Calculated properties

Q: What does r2SCAN+rVV10 give for SrBe2B (C2/m)?
A: The density is 3.04 g/cm³, the energy above competing phases is 312 meV/atom, the cohesive energy is 3.88 eV/atom and the states at Fermi level is 0.31 per eV per atom.

Task: estimate the r2SCAN meta-GGA result for xenotime-type ScAsO4.
Answer: density 4.41 g/cm³, energy above competing phases -117 meV/atom and cohesive energy 5.51 eV/atom

Task: estimate the r2SCAN meta-GGA result for Ba7Bi6InO21 (R-3).
Answer: density 7.78 g/cm³, energy above competing phases 17 meV/atom, cohesive energy 4.59 eV/atom and states at Fermi level 0.11 per eV per atom

Measurements on AlSb (F-43m) find a cohesive energy of 160 kcal/mol. Measurements on AlSb (zincblende, F-43m) find a density of 4.25 g/cm³.
Task: estimate the r2SCAN+rVV10 result for AlSb (Pm-3n).
Answer: density 3.39 g/cm³, energy above competing phases 225 meV/atom and cohesive energy 3.28 eV/atom

Task: estimate the r2SCAN meta-GGA result for FePdSe (P4/nmm).
Answer: density 6.80 g/cm³, energy above competing phases 98 meV/atom, cohesive energy 3.99 eV/atom and states at Fermi level 0.49 per eV per atom

Task: estimate the revTPSS result for Mo4Al3Ge5 (P1).
Answer: density 7.75 g/cm³ and states at Fermi level 0.59 per eV per atom

Q: What does r2SCAN meta-GGA give for Tl2CuZnScTe4 (R3m)?
A: The density is 6.72 g/cm³, the energy above competing phases is 37 meV/atom and the cohesive energy is 3.16 eV/atom.

Q: What does r2SCAN meta-GGA give for RbAuAl2Te4 (P-1)?
A: The density is 4.33 g/cm³, the energy above competing phases is 65 meV/atom and the cohesive energy is 3.18 eV/atom.

In experiments on Re3B (Cmcm), the density is 19.4 g/cm³.
Q: What does r2SCAN meta-GGA give for Re3B (Pnma)?
A: The density is 19.07 g/cm³, the cohesive energy is 7.41 eV/atom and the states at Fermi level is 0.561 per eV per atom.

Task: estimate the r2SCAN meta-GGA result for TlSe-type In0.5Ga0.5Te (I4/mcm).
Answer: density 5.91 g/cm³

Q: What does vdW-DF-cx give for Ge2Se3 (R-3m)?
A: The density is 5.84 g/cm³, the energy above competing phases is 2 meV/atom and the states at Fermi level is 0.45 per eV per atom.

Q: What does vdW-DF-cx give for Li3BC2 (C2/m)?
A: The density is 1.60 g/cm³, the energy above competing phases is 40 meV/atom and the states at Fermi level is 0.18 per eV per atom.

Task: estimate the r2SCAN meta-GGA result for Ru4BeSi2 (Pnma).
Answer: density 9.13 g/cm³, energy above competing phases 77 meV/atom, cohesive energy 5.92 eV/atom and states at Fermi level 0.82 per eV per atom

Task: estimate the r2SCAN+rVV10 result for NbNOF6 (R3).
Answer: density 3.30 g/cm³, energy above competing phases -46 meV/atom and cohesive energy 4.65 eV/atom

Q: What does r2SCAN meta-GGA give for CuAu-I-type MnPd?
A: The density is 9.09 g/cm³, the energy above competing phases is -79 meV/atom, the cohesive energy is 4.21 eV/atom and the states at Fermi level is 0.12 per eV per atom.

Q: What does r2SCAN meta-GGA give for Ba2Sc2O5 (Pbam)?
A: The density is 5.24 g/cm³, the energy above competing phases is 18 meV/atom and the cohesive energy is 6.35 eV/atom.

Experimentally, Th3N4 (hexagonal, R-3m) has a density of 10.55 g/cm³ (X-ray).
Q: What does r2SCAN+rVV10 give for Th3N4 (I-43d)?
A: The density is 11.33 g/cm³, the energy above competing phases is 92 meV/atom and the cohesive energy is 7.23 eV/atom.

Q: What does r2SCAN meta-GGA give for Sc3MgZr4Tc16 (P3m1)?
A: The density is 8.61 g/cm³, the energy above competing phases is 6 meV/atom, the cohesive energy is 6.00 eV/atom and the states at Fermi level is 1.03 per eV per atom.

Q: What does r2SCAN meta-GGA give for Ba2PbSbO6 (R-3)?
A: The density is 7.50 g/cm³, the energy above competing phases is -2 meV/atom, the cohesive energy is 4.82 eV/atom and the states at Fermi level is 0.12 per eV per atom.

In the lab, ZnSnAs2 (chalcopyrite, I-42d) shows a density of 5.53 g/cm³ (pycnometric).
Q: What does r2SCAN+rVV10 give for ZnSnAs2 (P-42c)?
A: The density is 5.56 g/cm³, the energy above competing phases is -96 meV/atom and the cohesive energy is 3.06 eV/atom.

Q: What does SCAN give for BaIr2Sn2 (P4/nmm)?
A: The density is 11.09 g/cm³ and the states at Fermi level is 0.50 per eV per atom.

Q: What does SCAN give for NaRuO2 (C2/m)?
A: The density is 6.07 g/cm³ and the states at Fermi level is 0.09 per eV per atom.

Q: What does DFT (PBEsol) give for TaNb5InBi (Pmm2)?
A: The density is 10.87 g/cm³, the energy above competing phases is 50 meV/atom and the states at Fermi level is 1.45 per eV per atom.

Q: What does r2SCAN meta-GGA give for Sr18NiTi8O36 (C2/m)?
A: The density is 5.08 g/cm³, the energy above competing phases is 0 meV/atom and the cohesive energy is 6.03 eV/atom.